DFT results

Formula & Symmetry & System & Method & Result \\
\hline
orthorhombic BaIn2 & Imma & (110) facet, outermost layer In, subsurface Ba & r2SCAN meta-GGA & vertical relaxation of surface indium (negative towards the centre of the slab) -0.36 Å \\
tetragonal BaAgSeF & P4/nmm & (100) facet, outermost layer BaAgSeF, subsurface BaAgSeF & r2SCAN meta-GGA & vertical relaxation of surface silver (negative towards the centre of the slab) -0.45 Å; vertical relaxation of surface barium (negative towards the centre of the slab) -0.16 Å; vertical relaxation of surface selenium (negative towards the centre of the slab) 0.09 Å; vertical relaxation of surface fluorine (negative towards the centre of the slab) 0.06 Å \\
HfCuSi2 & P4/nmm & (102) surface, ending in CuSi over Hf & r2SCAN meta-GGA & vertical relaxation of surface silicon (negative towards the centre of the slab) -0.16 Å; vertical relaxation of surface copper (negative towards the centre of the slab) -0.03 Å \\
Zr2TaC2 & C2/c & (010) surface, ending in half a plane of Zr over half a plane of Zr and ZrC2 & r2SCAN meta-GGA & vertical relaxation of surface zirconium (negative towards the centre of the slab) -0.21 Å \\
monoclinic Sc3RuC4 & C2/m & (100) facet, outermost layer Sc, subsurface 2 C & r2SCAN meta-GGA & vertical relaxation of surface scandium (negative towards the centre of the slab) -0.14 Å \\
TbIrSi3 & I4mm & (100) surface, ending in TbIrSi3 over TbIrSi3 & r2SCAN meta-GGA & vertical relaxation of surface silicon (negative towards the centre of the slab) 0.07 Å; vertical relaxation of surface terbium (negative towards the centre of the slab) -0.25 Å; vertical relaxation of surface iridium (negative towards the centre of the slab) -0.07 Å \\
alpha-pentatantalum trisilicide & I4/mcm & (001) facet, outermost layer a half-occupied layer of Si, subsurface 2 Ta & r2SCAN meta-GGA & vertical relaxation of surface silicon (negative towards the centre of the slab) -0.23 Å \\
Sr3Cu2Fe2O5Se2 & I4/mmm & (001) surface, ending in half a plane of Cu over Se & r2SCAN meta-GGA & vertical relaxation of surface copper (negative towards the centre of the slab) -0.66 Å \\
beta-SeO2 & Pmc21 & (100) surface, ending in half a plane of SeO over O & r2SCAN+rVV10 & vertical relaxation of surface selenium (negative towards the centre of the slab) -0.59 Å; vertical relaxation of surface oxygen (negative towards the centre of the slab) -0.45 Å \\
orthorhombic BaSrAg2 & Amm2 & (100) facet, outermost layer a half-occupied layer of SrAg, subsurface BaAg & r2SCAN meta-GGA & vertical relaxation of surface strontium (negative towards the centre of the slab) -0.08 Å; vertical relaxation of surface silver (negative towards the centre of the slab) -0.01 Å \\
monoclinic Zn2Fe(PO4)2·4H2O & P2_1/c & (10-1) facet, outermost layer H, subsurface a half-occupied layer of H and H & r2SCAN+U & vertical relaxation of surface hydrogen (negative towards the centre of the slab) -0.95 Å \\
rhombohedral GeSbTe3 & R-3 & (10-17) facet, outermost layer a half-occupied layer of Te, subsurface Te (out of SbTe), Ge, Sb (out of SbTe), Te, a half-occupied layer of Te and Te & r2SCAN+rVV10 & vertical relaxation of surface tellurium (negative towards the centre of the slab) -0.03 Å \\
Magnéli phase V9O17 & - & (001) facet, outermost layer O, subsurface V2O, O and O & r2SCAN meta-GGA & vertical relaxation of surface oxygen (negative towards the centre of the slab) 0.40 Å \\
monoclinic K2Be(SeO4)2·2H2O & P2_1/c & (011) facet, outermost layer OH, subsurface O & r2SCAN meta-GGA & vertical relaxation of surface hydrogen (negative towards the centre of the slab) -0.48 Å; vertical relaxation of surface oxygen (negative towards the centre of the slab) -0.16 Å \\
ErIrSi & Pnma & (001) surface, ending in Er over Si & r2SCAN meta-GGA & vertical relaxation of surface erbium (negative towards the centre of the slab) -0.06 Å \\
rhombohedral Sn3GeTe4 & R3m & (11-20) facet, outermost layer a half-occupied layer of Sn2Te2, subsurface SnGeTe2 & r2SCAN+rVV10 & vertical relaxation of surface tellurium (negative towards the centre of the slab) -0.09 Å; vertical relaxation of surface tin (negative towards the centre of the slab) -0.23 Å \\